| formula | space group | case | functional | remark | γ_surf [J/m²] |
|---|---|---|---|---|---|
| rhombohedral AuS2Y (0001) | R-3m, No. 166 | - | r2SCAN+rVV10 | - | 0.6 |
| Al3H4F5 | C2/c | (100) surface | r2SCAN meta-GGA | - | 0.7 |
| chalcopyrite magnesium germanium phosphide (0 0 1) | - | - | r2SCAN meta-GGA | - | 1.0 |
| orthorhombic Cu2SSe2Si (3 1 0) | Cmc2_1, No. 36 | - | r2SCAN+rVV10 | - | 0.4 |
| hexagonal O8Ti3Zn2 (10-10) | P6_3mc, No. 186 | - | r2SCAN meta-GGA | - | 1.2 |
| monoclinic aluminum monotelluride (AlTe) | P2_1/c, No. 14 | (1 0 0) surface | r2SCAN+rVV10 | - | 0.1 |
| Ca3(PO4)2 | P-1 | (100) surface | r2SCAN meta-GGA | - | 0.7 |
| cubic Ca8F48Pa7Te (1 0 0) | Fm-3m, No. 225 | - | DFT (PBEsol) | - | 0.3 |
| tetragonal silver thiogallate (1 0 1) | - | - | r2SCAN+rVV10 | - | 0.6 |
| orthorhombic P6Sn2Sr5 (0 1 0) | Pbam, No. 55 | - | r2SCAN meta-GGA | - | 0.7 |
| Lu2MoO6 | C2/c | (42-1) surface | r2SCAN meta-GGA | - | 0.9 |
| orthorhombic Ag31CuS16 (1 0 2) | Amm2, No. 38 | - | r2SCAN meta-GGA | - | 0.3 |
| tetragonal Ga2TiZn (2 1 2) | P4/mmm, No. 123 | - | r2SCAN meta-GGA | - | 1.4 |
| tetragonal AgBiGa4Ni3Rh2 (0 0 1) | P4/nmm, No. 129 | nonmagnetic calculation | r2SCAN meta-GGA | - | 0.3 |
| BaGa4O7 | P63/m | (20-21) surface | r2SCAN meta-GGA | - | 1.2 |
| trigonal BiLa7O48Sb8Ti8 (10-10) | P312, No. 149 | - | r2SCAN meta-GGA | may be polar | 1.5 |